With r2SCAN+rVV10, we obtain for tricarbonyl(2,3-dimethylbutadiene)ruthenium adsorbed on Si0.5Ge0.5(100)-(2×1), with one H on each dimer atom (coverage 0.82 per nm², intact) (remark: one random arrangement of the alloy) a closest-contact distance between adsorbate Ru and surface H atoms not bonded to each other of 3.15 angstrom.
With DFT (PBEsol), we obtain for the band of the antisymmetric N-H stretch of NH2 bonded to Hf and Si (mixed with the N-H stretch of weakly hydrogen-bonded NH bonded to two Si; one mode per cell) at the reacting site after the step N-H* + Hf(NMe2)4 → N-Hf(NMe2)3* + HNMe2 on β-phase Si3N4 (0001) surface with areal densities of 6.0 NH2/nm² and 6.0 NH/nm² (1.5 nm² cell) (remark: not checked against measurements; the product may have lower forms; rough, from few k-points) a sum of the two in-plane components of the infrared intensity per cell of 59 km/mol.
With HSE06 (partly with r2SCAN force constants) + T-matrix and Boltzmann transport, we obtain for a Cu dopant on an In site (Cu_{In}) in InP (charge -2, no free-carrier scattering, 1e20 defects/cm³) (remark: the same calculation in r2SCAN missed its lab check on dopants that give free carriers; the defect's scattering is probably a little low; the change in the bonds probably reaches beyond the atoms calculated) a lattice thermal conductivity suppression (1 − κL/κL,0) at 300 K of 37 % and a 300 K thermal resistivity rise due to defects of 8.2 m K/kW.
With rev-vdW-DF2, we obtain for the reaction MoO2(acac)2* → MoO(acac)2* + O* on Mo(321) (acac: acetylacetonate) (remark: this method puts whole depositions too far uphill) a surface reaction energy ΔE, each adsorbate in its own cell of -1.85 eV.
Calculations on near-interfacial O_i defect in an a-Al2O3/a-InGaZn4O7 stack (0.6 Å into the amorphous InGaZn4O7 from interface 2, bonded to 1 In + 1 O + 1 Zn at charge 0, bonded to 1 Al + 2 In + 1 Zn at charge -2) with r2SCAN meta-GGA (remark: one site in one model; the glass itself may hold the carrier; not converged with the cell's size; the same calculation in HSE06 missed its lab check) yield a thermodynamic transition level ε(0/-2) relative to the valence band maximum of amorphous InGaZn4O7 of 0.66 eV.
Calculations on the gas-phase DEA reaction CFCl2I + e⁻ → CCl2I⁻ + F with r2SCAN-D4//ωB97X-D3(BJ) (remark: not checked against measurements) yield a thermochemical reaction threshold ΔE(0 K) of 2.16 eV.
With r2SCAN meta-GGA, we obtain for Co on Al's site in wurtzite AlN (P63mc) (remark: this charge state isn't settled) a Q_Bader(Co), q = +1 of 1.48 e.
Calculations on an O atom (bonded to 2 In and 2 Zn; 2.69 Å from the defect) at an O vacancy holding one H (charge +1; as H on metal; the missing O was bonded to 2 In and 1 Zn; nearest metals In at 1.8 Å, Zn at 1.9 Å, In at 2.1 Å, In at 3.3 Å and Zn at 3.4 Å) in amorphous In-Ga-Zn oxide (In:Ga:Zn = 3:1:1) with HSE06 on r2SCAN geometries (remark: such values missed their lab check; a learned potential made the glass; includes a lasting rearrangement of the glass) yield a ¹⁷O quadrupolar coupling constant C_Q of -2.41 MHz.
With transition-state theory on ωB97M-V//r2SCAN+rVV10, we obtain for the reaction O-H* + Hf(NMe2)4 → O-Hf(NMe2)3* + HNMe2 (with further changes of bonds; Hf(NMe2)4 = tetrakis(dimethylamido)hafnium) on a-Si2N2O (NH2: 1.7 nm⁻², OH: 3.4 nm⁻², NH: 3.4 nm⁻²) (1.18 nm² cell, gas at 10 Pa) (remark: r2SCAN+rVV10 missed its lab check on sticking probabilities; its edge-sharing tetrahedra may be unusually reactive; one patch of a glass that a learned potential made; the slab has a lower form; with estimated vibrations) a log10 of the reactive sticking probability at 250 °C of 0.0.
Calculations on the second saddle point on the path by which water, aided by H3PO4, cleaves the Si–N bond of the silicon nitride model compound Si(NH2)2(OH)-N(SiH3)2 in aqueous solution (3 further explicit waters, etchant at 1 mol/L, associative path; at this point: H transfer) with B3LYP-D4/C-PCM yield a silicon–nitrogen separation along the bond to the leaving group of 1.747 angstrom and a magnitude of the imaginary vibrational frequency of 180 cm-1.
Calculations on the anatase polymorph of TiO2 with 1 Ca and 2 Ta incorporated substitutionally at Ti sites for every 8 formula units (lowest arrangement found, stress-free, space group P1, the ideal anatase cell's axes a ≤ b) with PBEsol on r2SCAN+rVV10 geometries (remark: not checked against measurements) yield an average calcium Born charge along a of 2.43 e, a ⟨Z*bb⟩ of Ca of 2.57 e, an average dynamical effective charge of calcium in the c direction of 2.72 e, an average oxygen Born charge along a of -3.03 e, a ⟨Z*bb⟩ of O of -2.95 e and an average dynamical effective charge of oxygen in the c direction of -2.63 e.
Calculations on a surface Ru atom (bonded to 8 Al and 6 Ru; 2.1 Å below the surface's top heavy atom; one of 8 alike) of pristine RuAl(110) with PBEsol ΔSCF on r2SCAN+rVV10 geometries (remark: its lab check passed, but had no case like this; its calibration, in a metal, may not carry over) yield an EB(Ru 3d5/2) (EF = 0, calibrated to one experimental line) of 278.82 eV.
With PBE0-D3(BJ), we obtain for the gas-phase reaction MoCl3 → MoCl2 + Cl an initial-state Mo-Cl bond length for the ligand that is lost of 2.239 angstrom, a total Wiberg-Mayer bond order to the leaving ligand of 0.98, a relaxed force constant (1/compliance constant) of the scissile bond of 265 N/m, a QTAIM charge of the leaving ligand in the reactant of -0.52 e and a vertical bond dissociation energy, electronic energy only of 393 kJ/mol.
Calculations on the gas-phase reaction Al(iPr-amd)(C2H5)2 → Al(C2H5)2 + iPr-amd (iPr-amd: N,N'-diisopropylacetamidinate) with optB88-vdW//PBE0-D3(BJ) (remark: not checked against measurements) yield a ΔHr(T = 298 K) of 485.3 kJ/mol.
With r2SCAN meta-GGA, we obtain for off-center H on W's site in WSi2 (I4/mmm, no. 139) (remark: not checked against measurements) a ΔEf relative to the most stable H site (W-rich limit set by E_f = 0 for a native defect) of 6.21 eV, a ΔEf relative to the most stable H site (Si-rich limit set by E_f = 0 for a native defect) of 0.00 eV and a formation energy relative to the most stable H site, at the midpoint of the chemical potential range of 2.08 eV.
Calculations on an O atom (bonded to 2 In and 2 Zn; 2.77 Å from the defect) at an O vacancy holding one H (charge -1; as H on metal; the missing O was bonded to 2 In and 1 Zn; nearest metals In at 1.6 Å, In at 1.8 Å, Zn at 2.3 Å, In at 3.2 Å and In at 3.3 Å) in amorphous ternary oxide containing indium and zinc in a mole ratio of 1 to 1 with r2SCAN meta-GGA (remark: such values missed their lab check; a learned potential made the glass; the structure isn't a minimum in HSE06; it may ionize in a larger cell; metals trap two of the electrons, and in HSE06 such forms are almost never as stable as charge +1) yield a ¹⁷O quadrupolar coupling constant C_Q of 2.76 MHz and a quadrupolar asymmetry of 0.53.
Calculations on the reaction [C4H12NSi]* + Mo(cht)(CO)3 → [C4H12NSi]Mo(cht)(CO)2* + CO (Mo(cht)(CO)3 = tricarbonyl(cycloheptatriene)molybdenum) at a full inhibitor layer of bis(dimethylamino)dimethylsilane (bound by SiMe2(NMe2)2 + H* → SiC4H12N* + C2H7N; 2.1 per nm²) on amorphous SiO2 with 4.1 OH per nm² (1.45 nm² cell) with rev-vdW-DF2//r2SCAN+rVV10 (remark: not checked against measurements; from a constrained structure, not a true saddle; one patch of a glass that a learned potential made; the reference layer relaxed to a lower form; the slab has a lower form) yield an energy of the transition state with respect to the separated reactants of 0.83 eV and a barrier height measured from the adsorbed state of 1.61 eV.
Calculations on the reaction SiH2I* → SiH2* + I* on Mo/Si-terminated tetragonal MoSi2(110) with rev-vdW-DF2 yield a Si-I separation at the saddle point for the dissociating bond of 4.01 angstrom, a transition-state imaginary-mode wavenumber with immobile slab atoms, sign dropped of 91 cm-1, a Q_ads^TS (Bader, net) of -0.43 e and a ZPE(TS) − ZPE(reactant state) of -0.03 eV.
Calculations on polar orthorhombic (Pca21) Hf0.5Zr0.5O2 with Y on 3.12% of the cation sites and Ta on 3.12% of the cation sites (stress-free, one quasi-random Hf15Zr15YTaO64 cell, uniform polarization reversal with the polar and spacer layers swapping roles) with r2SCAN+rVV10 (remark: this method missed its lab check; another path to the same state is lower; real films switch at far lower fields) yield an Ec,int from the path's maximum slope, forward direction of 15.2 MV/cm and an intrinsic coercive field for backward switching, from the steepest slope of the energy path of 15.8 MV/cm.
With PBE0-D3(BJ)//ωB97X-D3(BJ), we obtain for gaseous SiHBr2 (name: dibromosilyl radical) an adiabatic ionization energy of 7.72 eV.
Calculations on an ordered monolayer of the alkyne C10H18 (R-C≡CH → RCC* + ½ H2, R = octyl) on bare Cu(100) (4.51 molecules per nm², 2 per cell) with optB88-vdW on rev-vdW-DF2 geometries (remark: not checked against measurements; noisy by about 0.05 eV) yield a substrate workfunction (WF) before SAM deposition of 4.83 eV.
Calculations on a N dopant on an O site (N_{O}) in HfO2 (Pca21, no. 29) (charge 0, spin 1/2, on the O site with 3 Hf at a mean 2.10 Å, about C1 symmetry, nucleus: Hf with 6 O at 2.04 to 2.27 Å and 1 N at 2.18 Å, 2.18 Å from the atom with the most spin) with HSE06 hybrid DFT (remark: the electron may be partly the host's own) yield a ∫(ρ↑ − ρ↓) dV over the atom's Voronoi cell of -0.006 electrons, a spin-up minus spin-down s occupation in the atom's PAW sphere of -0.001 electrons and a d-orbital spin population in the atom's PAW sphere of -0.007 electrons.
With ωB97M-V//ωB97X-D3(BJ), we obtain for the gas-phase dissociative ionization e⁻ + Ni(dmamp)2 → Ni(dmamp)⁺ + dmamp + 2 e⁻ (dmamp: 1-dimethylamino-2-methyl-2-propoxo) (remark: not checked against measurements) a thermochemical reaction threshold ΔE(0 K) of 10.91 eV.
With r2SCAN+rVV10, we obtain for the ligand transfer F* + GeCl4 → Cl* + GeFCl3, which hands Cl to a top Zn atom (originally bonded to 4 F and 1 O) on (10-10) surface of fluorinated wurtzite-type ZnO, 11.9 F atoms/nm² (1.34 nm² cell) (remark: not checked against measurements; the surface is metastable, as it has a lower form) an energy of adsorption before the reaction step (negative if bound) of -0.57 eV, an E_rxn, isolated reactants to isolated products of -0.47 eV, an energy of reaction from the isolated reactants to the adsorbed products, without desorption of -0.97 eV and a desorption energy of the gaseous reaction product of 0.51 eV.
With r2SCAN (VASP), we obtain for Os on Ru's site at the intrinsic stacking fault on (111) in Ru (Fm-3m) (relative to its site in the bulk) (remark: not checked against measurements) a relative energy of the site with local hexagonal stacking at a distance of 1.1 Å from the middle of the fault of -0.012 eV, a site energy ΔE in a cubic (ABC) stacking environment, 3.2 Å from the central plane of the planar defect of 0.013 eV, a site energy ΔE in a cubic (ABC) stacking environment, 5.4 Å from the central plane of the planar defect of 0.014 eV and a site energy ΔE in a cubic (ABC) stacking environment, 9.8 Å from the central plane of the planar defect of 0.002 eV.
With ωB97X-D3(BJ), we obtain for gaseous GeCl2(SMe2)⁺ (doublet, cation of: dichloro(dimethyl sulfide)germanium) a Hirshfeld spin population on the dimethyl sulfide ligand of 0.14.
With HSE06 (relaxed in HSE06), we obtain for N occupying the oxygen site in amorphous 5:1:6 In-Ga-Zn oxide (at an O site originally bonded to In at 1.99 Å, In at 2.19 Å, In at 2.20 Å, In at 2.24 Å) (remark: a learned potential made the glass; not checked against measurements, and a related check on crystals missed; one site in one model) a U_eff of -0.83 eV.
With PBE0-D3(BJ), we obtain for the gas-phase reaction Fe(iPr-amd)3 → Fe(iPr-amd)2 + iPr-amd (iPr-amd: N,N'-diisopropylacetamidinato) (remark: a ground state's spin is unsure) a shortest Fe-N distance to the leaving ligand in the reactant of 2.110 angstrom, an upper end of the range of Fe–N distances to the leaving ligand in the optimized reactant structure of 2.130 angstrom, a total Wiberg-Mayer bond order to the leaving ligand of 0.66, a QTAIM charge of the leaving ligand in the reactant of -0.61 e and a vertical bond dissociation energy, electronic energy only of 305 kJ/mol.
With r2SCAN meta-GGA, we obtain for the 13 O atoms (those within 4 Å of the defect) at an O vacancy (charge +2; the missing O was bonded to 4 Zn; nearest metals Zn at 2.2 Å, Zn at 2.3 Å, Zn at 2.5 Å, Zn at 2.6 Å and Zn at 2.7 Å) in amorphous In-Ga-Zn oxide (In:Ga:Zn = 1:3:6) (remark: not checked against measurements; a learned potential made the glass; without the cell's charged background, about 0.2 eV higher per unit of positive charge) a site-averaged initial-state O 1s CLBE shift relative to the same sites without the defect of 0.32 eV.
Calculations on an isolated neutral F–La atom pair (lowest electronic state found, head-on collision, by centre-of-mass energy) with scalar-relativistic Hartree-Fock (remark: not checked against measurements) yield a r_min(E = 1000 eV) of 0.4931 angstrom.
Calculations on gaseous Ga(AsH3) (name: (arsine)gallium) with ωB97M-V without VV10//ωB97X-D3(BJ) (remark: not checked against measurements) yield a rotationally averaged electronic polarisability in the static limit of 14.9 Å3.
With r2SCAN+rVV10, we obtain for Y-doped wurtzite GaN with Y on 33.3% of cation sites ((0001) film at +3% biaxial strain, one quasi-random Ga32Y16N48 cell, single domain) (remark: not checked against measurements) a 33 component of the piezoelectric stress tensor e of 2.22 C/m2, a 31 component of the piezoelectric stress tensor e of -0.46 C/m2, a 15 component of the piezoelectric stress tensor e of -0.17 C/m2 and a piezoelectric stress constant e31,f of a clamped thin film of -1.61 C/m2.